Calculated properties

DFT (PBE) predicts that cubic Co₄Al₃Fe intermetallic [Im3̄m, cubic] has a density of states N(E) averaged over approximately E_F ± 0.4 eV of 0.474 states/eV per atom, a spin polarization near E_F of 30.13 % and a max. atomic spin moment m_s of 2.665 μB. DFT (PBEsol) gives a neutral vacancy on the germanium sublattice (next to 3 Ge and 1 Sn) in trigonal Ge₂Sn [P3̄m1, trigonal] (24 atoms per supercell) a density of states N(E) averaged over approximately E_F ± 0.4 eV of 0.317 states/eV per atom. DFT (PBE) predicts that a neutral vacancy on the oxygen sublattice (4-fold site) in orthorhombic strontium iridium oxide (SrIrO₃) [Cmcm, orthorhombic] (30 atoms per supercell) has a density of states N(E) averaged over approximately E_F ± 0.4 eV of 0.512 states/eV per atom. DFT (PBEsol) gives a neutral interstitial hydrogen atom in monoclinic tantalum tungsten molybdenum silicide (TaWMoSi₆) [Cm, monoclinic] (27 atoms per supercell) a density of states N(E) averaged over approximately E_F ± 0.4 eV of 0.200 states/eV per atom. DFT (PBEsol) predicts that a neutral Hf interstitial in ZrTa2HfN2 [P4mm] (24-atom cell) has a density of states N(E) averaged over approximately E_F ± 0.4 eV of 0.610 states/eV per atom. r2SCAN meta-GGA gives RuNiAl2 [P4/mmm] a density of states N(E) averaged over approximately E_F ± 0.4 eV of 0.337 states/eV per atom. DFT (PBEsol) predicts that a tantalum dopant on a hafnium site in C15 HfZn₂ [Fd3̄m, cubic] (dopant: Ta, 12.5%) (remark: doubtful) has a density of states N(E) averaged over approximately E_F ± 0.4 eV of 0.865 states/eV per atom. RPBE predicts that a hydrogen dopant on an oxygen site (site 3 of 4) in orthorhombic lithium titanium oxide (LiTi₂O₄) [Imm2, orthorhombic] (1-in-20 replacement) has a density of states N(E) averaged over approximately E_F ± 0.4 eV of 0.259 states/eV per atom. DFT (PBEsol) predicts that rhombohedral ordered Sn₀.₁₂₅Ge₀.₈₇₅ [R3m, rhombohedral] has a density of states N(E) averaged over approximately E_F ± 0.4 eV of 0.076 states/eV per atom. DFT (PBE) gives Hf3P2S3 [P-62m] a density of states N(E) averaged over approximately E_F ± 0.4 eV of 0.173 states/eV per atom. DFT (PBE) gives a neutral interstitial hydrogen atom in orthorhombic titanium iridium oxide (TiIrO₄) [Cmmm, orthorhombic] (24 atoms per supercell) a density of states N(E) averaged over approximately E_F ± 0.4 eV of 0.318 states/eV per atom. r2SCAN meta-GGA gives bcc Ag (remark: doubtful) a density of states N(E) averaged over approximately E_F ± 0.4 eV of 0.262 states/eV per atom.